Calculated properties

Formula & Symmetry & Theory & Mean nearest-neighbour (NN) distance of niobium for a coordination number of 12 [Å] \\
\hline
HfNbAl$_{6}$ & Cmmm & PBEsol & 2.849 \\